Calculated properties

crystal, symmetry, case, method, remark, E_form [eV/atom], observed
Zr2SnGeO8, I-42m, -, PBE, doubtful: it includes the strain energy of another functional's geometry, -2.5, -
MoReS₄, #8, -, PBE, doubtful: it includes the strain energy of another functional's geometry, -0.6, -
InSb, #59, -, LDA, doubtful, 0.0, InSb (F-43m): formation enthalpy = -7.44 kcal/mol (298 K)
Al₂GaB₃P₆, #8, -, LDA, doubtful: it includes the strain energy of another functional's geometry, -0.2, -
TiSn₂Se₆, #12, "2D sheet, 1L nanosheet", PET-MAD-S 1.6 (machine-learned potential), doubtful: it includes the strain energy of another functional's geometry, -0.7, -
W₃Re, #71, -, LDA, doubtful: it includes the strain energy of another functional's geometry, 0.1, -
Zn4S2SeTe, Cm, -, PET-MAD-S 1.6+D3(BJ) (machine-learned potential), -, -0.8, -
ZrHf3O8, Cmmm, -, r2SCAN+D3(BJ)-ATM, doubtful: it includes the strain energy of another functional's geometry, -3.8, -
CaMgSnPBr₃, #47, -, PBEsol, -, -1.1, -
RbAgIn₂Br₈, #2, -, r2SCAN+D3(BJ), doubtful: it includes the strain energy of another functional's geometry, -1.2, -
In2AlGa2As5, P1, -, LDA, -, -0.3, -
4H-SrMnO₃, #194, -, PBE, not the ground state, -2.3, -